First-principles data

compound & system & functional & remark & result \\
\hline
gaseous SbS & name: antimony monosulfide & binary-encounter-Bethe (BEB) theory on G0W0 levels//ωB97X-D3(BJ) & not checked against measurements & total electron-impact ionization cross section at 8 eV 0.0756 Å²; total electron-impact ionization cross section at 10 eV 0.496 Å²; total electron-impact ionization cross section at 12 eV 1.62 Å²; total electron-impact ionization cross section at 15 eV 3.45 Å²; total electron-impact ionization cross section at 20 eV 5.79 Å²; total electron-impact ionization cross section at 30 eV 8.34 Å² \\
gaseous Y(OMe) & name: methoxoyttrium & binary-encounter-Bethe (BEB) theory on G0W0 levels//ωB97X-D3(BJ) & not checked against measurements & total electron-impact ionization cross section at 8 eV 1.88 Å²; total electron-impact ionization cross section at 10 eV 3.32 Å²; total electron-impact ionization cross section at 12 eV 4.53 Å²; total electron-impact ionization cross section at 15 eV 5.99 Å²; total electron-impact ionization cross section at 20 eV 8.01 Å²; total electron-impact ionization cross section at 30 eV 10.1 Å² \\
gaseous Ge(NH2) & name: amidogermanium & binary-encounter-Bethe (BEB) theory on G0W0 levels//ωB97X-D3(BJ) & not checked against measurements & total electron-impact ionization cross section at 8 eV 0.304 Å²; total electron-impact ionization cross section at 10 eV 0.834 Å²; total electron-impact ionization cross section at 12 eV 1.54 Å²; total electron-impact ionization cross section at 15 eV 2.65 Å²; total electron-impact ionization cross section at 20 eV 4.18 Å²; total electron-impact ionization cross section at 30 eV 6.02 Å² \\
gaseous Te(NHMe)(NEtMe) & name: (ethylmethylamido)(methylamido)tellurium & binary-encounter-Bethe (BEB) theory on Hartree-Fock orbitals with an ωB97M-V threshold & not checked against measurements & total electron-impact ionization cross section at 8 eV 0.0241 Å²; total electron-impact ionization cross section at 10 eV 0.811 Å²; total electron-impact ionization cross section at 12 eV 1.88 Å²; total electron-impact ionization cross section at 15 eV 3.84 Å²; total electron-impact ionization cross section at 20 eV 8.09 Å²; total electron-impact ionization cross section at 30 eV 14.3 Å² \\
gaseous FeCp(CO) & name: carbonyl(cyclopentadienyl)iron & binary-encounter-Bethe (BEB) theory on G0W0 levels//ωB97X-D3(BJ) & not checked against measurements & total electron-impact ionization cross section at 8 eV 0.0907 Å²; total electron-impact ionization cross section at 10 eV 0.741 Å²; total electron-impact ionization cross section at 12 eV 1.65 Å²; total electron-impact ionization cross section at 15 eV 3.37 Å²; total electron-impact ionization cross section at 20 eV 7.03 Å²; total electron-impact ionization cross section at 30 eV 12.7 Å² \\
gaseous TaF & name: tantalum monofluoride & binary-encounter-Bethe (BEB) theory on G0W0 levels//ωB97X-D3(BJ) & not checked against measurements & total electron-impact ionization cross section at 8 eV 0.239 Å²; total electron-impact ionization cross section at 10 eV 1.36 Å²; total electron-impact ionization cross section at 12 eV 2.41 Å²; total electron-impact ionization cross section at 15 eV 3.61 Å²; total electron-impact ionization cross section at 20 eV 5.12 Å²; total electron-impact ionization cross section at 30 eV 6.75 Å² \\
gaseous CoCp(PMe3) & name: (cyclopentadienyl)(trimethylphosphine)cobalt & binary-encounter-Bethe (BEB) theory on G0W0 levels//ωB97X-D3(BJ) & not checked against measurements & total electron-impact ionization cross section at 8 eV 0.495 Å²; total electron-impact ionization cross section at 10 eV 1.62 Å²; total electron-impact ionization cross section at 12 eV 2.91 Å²; total electron-impact ionization cross section at 15 eV 6.02 Å²; total electron-impact ionization cross section at 20 eV 12.4 Å²; total electron-impact ionization cross section at 30 eV 21.7 Å² \\
gaseous MoCl3(PMe3)2 & name: trichlorobis(trimethylphosphine)molybdenum & binary-encounter-Bethe (BEB) theory on G0W0 levels//ωB97X-D3(BJ) & not checked against measurements & total electron-impact ionization cross section at 8 eV 0.163 Å²; total electron-impact ionization cross section at 10 eV 0.998 Å²; total electron-impact ionization cross section at 12 eV 3.58 Å²; total electron-impact ionization cross section at 15 eV 9.31 Å²; total electron-impact ionization cross section at 20 eV 19.8 Å²; total electron-impact ionization cross section at 30 eV 33.8 Å² \\
gaseous Sc(NMe2)3 & name: tris(dimethylamido)scandium & binary-encounter-Bethe (BEB) theory on Hartree-Fock orbitals with an ωB97M-V threshold & not checked against measurements & total electron-impact ionization cross section at 8 eV 0.0904 Å²; total electron-impact ionization cross section at 10 eV 0.862 Å²; total electron-impact ionization cross section at 12 eV 1.93 Å²; total electron-impact ionization cross section at 15 eV 4.28 Å²; total electron-impact ionization cross section at 20 eV 9.93 Å²; total electron-impact ionization cross section at 30 eV 18.4 Å² \\
gaseous WF2(NH2) & name: amidodifluorotungsten & binary-encounter-Bethe (BEB) theory on G0W0 levels//ωB97X-D3(BJ) & not checked against measurements; a ground state's spin is unsure & total electron-impact ionization cross section at 8 eV 0.107 Å²; total electron-impact ionization cross section at 10 eV 0.773 Å²; total electron-impact ionization cross section at 12 eV 1.45 Å²; total electron-impact ionization cross section at 15 eV 2.44 Å²; total electron-impact ionization cross section at 20 eV 4.46 Å²; total electron-impact ionization cross section at 30 eV 7.44 Å² \\
gaseous VEt4 & name: tetraethylvanadium & binary-encounter-Bethe (BEB) theory on Hartree-Fock orbitals with an ωB97M-V threshold & not checked against measurements & total electron-impact ionization cross section at 8 eV 0.0926 Å²; total electron-impact ionization cross section at 10 eV 0.292 Å²; total electron-impact ionization cross section at 12 eV 1.14 Å²; total electron-impact ionization cross section at 15 eV 3.29 Å²; total electron-impact ionization cross section at 20 eV 9.11 Å²; total electron-impact ionization cross section at 30 eV 17.6 Å² \\
gaseous MoCpF2 & name: (cyclopentadienyl)difluoromolybdenum & binary-encounter-Bethe (BEB) theory on Hartree-Fock orbitals with an ωB97M-V threshold & not checked against measurements; a ground state's spin is unsure & total electron-impact ionization cross section at 8 eV 0.0163 Å²; total electron-impact ionization cross section at 10 eV 0.159 Å²; total electron-impact ionization cross section at 12 eV 0.623 Å²; total electron-impact ionization cross section at 15 eV 1.66 Å²; total electron-impact ionization cross section at 20 eV 4.45 Å² \\
gaseous Ru(CO)4(thf) & name: tetracarbonyl(tetrahydrofuran)ruthenium & binary-encounter-Bethe (BEB) theory on G0W0 levels//ωB97X-D3(BJ) & not checked against measurements & total electron-impact ionization cross section at 8 eV 0.135 Å²; total electron-impact ionization cross section at 10 eV 0.983 Å²; total electron-impact ionization cross section at 12 eV 2.09 Å²; total electron-impact ionization cross section at 15 eV 4.10 Å²; total electron-impact ionization cross section at 20 eV 10.0 Å²; total electron-impact ionization cross section at 30 eV 19.6 Å² \\
gaseous Ir(N2) & name: (dinitrogen)iridium & binary-encounter-Bethe (BEB) theory on G0W0 levels//ωB97X-D3(BJ) & not checked against measurements & total electron-impact ionization cross section at 8 eV 0.0203 Å²; total electron-impact ionization cross section at 10 eV 0.806 Å²; total electron-impact ionization cross section at 12 eV 2.04 Å²; total electron-impact ionization cross section at 15 eV 3.61 Å²; total electron-impact ionization cross section at 20 eV 5.86 Å²; total electron-impact ionization cross section at 30 eV 8.78 Å² \\
gaseous Si(OtBu)3 & name: tris(tert-butoxo)silicon & binary-encounter-Bethe (BEB) theory on G0W0 levels//ωB97X-D3(BJ) & not checked against measurements & total electron-impact ionization cross section at 8 eV 0.0841 Å²; total electron-impact ionization cross section at 10 eV 0.342 Å²; total electron-impact ionization cross section at 12 eV 1.20 Å²; total electron-impact ionization cross section at 15 eV 5.01 Å²; total electron-impact ionization cross section at 20 eV 14.7 Å²; total electron-impact ionization cross section at 30 eV 28.9 Å² \\
gaseous Ti(NEtMe) & name: (ethylmethylamido)titanium & binary-encounter-Bethe (BEB) theory on G0W0 levels//ωB97X-D3(BJ) & not checked against measurements; a ground state's spin is unsure & total electron-impact ionization cross section at 8 eV 0.762 Å²; total electron-impact ionization cross section at 10 eV 1.98 Å²; total electron-impact ionization cross section at 12 eV 3.12 Å²; total electron-impact ionization cross section at 15 eV 5.11 Å²; total electron-impact ionization cross section at 20 eV 8.70 Å²; total electron-impact ionization cross section at 30 eV 13.4 Å² \\
gaseous Ti(C5Me5)(OMe) & name: methoxo(pentamethylcyclopentadienyl)titanium & binary-encounter-Bethe (BEB) theory on G0W0 levels//ωB97X-D3(BJ) & not checked against measurements & total electron-impact ionization cross section at 8 eV 0.486 Å²; total electron-impact ionization cross section at 10 eV 1.77 Å²; total electron-impact ionization cross section at 12 eV 3.41 Å²; total electron-impact ionization cross section at 15 eV 7.01 Å²; total electron-impact ionization cross section at 20 eV 15.1 Å²; total electron-impact ionization cross section at 30 eV 26.3 Å² \\
gaseous ZrMeF2 & name: difluoro(methyl)zirconium & binary-encounter-Bethe (BEB) theory on G0W0 levels//ωB97X-D3(BJ) & not checked against measurements & total electron-impact ionization cross section at 8 eV 0.0658 Å²; total electron-impact ionization cross section at 10 eV 0.354 Å²; total electron-impact ionization cross section at 12 eV 0.819 Å²; total electron-impact ionization cross section at 15 eV 1.60 Å²; total electron-impact ionization cross section at 20 eV 3.78 Å²; total electron-impact ionization cross section at 30 eV 6.79 Å² \\
gaseous SiEt(NMe2)2 & name: bis(dimethylamido)(ethyl)silicon & binary-encounter-Bethe (BEB) theory on G0W0 levels//ωB97X-D3(BJ) & not checked against measurements & total electron-impact ionization cross section at 8 eV 0.243 Å²; total electron-impact ionization cross section at 10 eV 1.00 Å²; total electron-impact ionization cross section at 12 eV 2.05 Å²; total electron-impact ionization cross section at 15 eV 4.66 Å²; total electron-impact ionization cross section at 20 eV 10.7 Å²; total electron-impact ionization cross section at 30 eV 19.4 Å² \\
gaseous Hf(EtCp) & name: (ethylcyclopentadienyl)hafnium & binary-encounter-Bethe (BEB) theory on Hartree-Fock orbitals with an ωB97M-V threshold & not checked against measurements; its ionization threshold is unsure & total electron-impact ionization cross section at 8 eV 1.85 Å²; total electron-impact ionization cross section at 10 eV 3.61 Å²; total electron-impact ionization cross section at 12 eV 5.45 Å² \\
gaseous Ti(NH2)2(NMe2) & name: diamido(dimethylamido)titanium & binary-encounter-Bethe (BEB) theory on Hartree-Fock orbitals with an ωB97M-V threshold & not checked against measurements & total electron-impact ionization cross section at 8 eV 0.156 Å²; total electron-impact ionization cross section at 10 eV 0.444 Å²; total electron-impact ionization cross section at 12 eV 1.25 Å² \\
gaseous HfCl(NH3) & name: amminechlorohafnium & binary-encounter-Bethe (BEB) theory on Hartree-Fock orbitals with an ωB97M-V threshold & not checked against measurements; its ionization threshold is unsure & total electron-impact ionization cross section at 8 eV 1.62 Å²; total electron-impact ionization cross section at 10 eV 3.14 Å²; total electron-impact ionization cross section at 12 eV 4.36 Å² \\
gaseous SiMe2(SiH3) & name: dimethyl(silyl)silicon & binary-encounter-Bethe (BEB) theory on G0W0 levels//ωB97X-D3(BJ) & not checked against measurements & total electron-impact ionization cross section at 8 eV 0.0678 Å²; total electron-impact ionization cross section at 10 eV 0.453 Å²; total electron-impact ionization cross section at 12 eV 1.14 Å²; total electron-impact ionization cross section at 15 eV 3.04 Å²; total electron-impact ionization cross section at 20 eV 6.92 Å²; total electron-impact ionization cross section at 30 eV 11.9 Å² \\
gaseous CrCp(NH2) & name: amido(cyclopentadienyl)chromium & binary-encounter-Bethe (BEB) theory on G0W0 levels//ωB97X-D3(BJ) & not checked against measurements & total electron-impact ionization cross section at 8 eV 0.0648 Å²; total electron-impact ionization cross section at 10 eV 0.736 Å²; total electron-impact ionization cross section at 12 eV 1.91 Å²; total electron-impact ionization cross section at 15 eV 4.06 Å²; total electron-impact ionization cross section at 20 eV 8.04 Å²; total electron-impact ionization cross section at 30 eV 13.7 Å² \\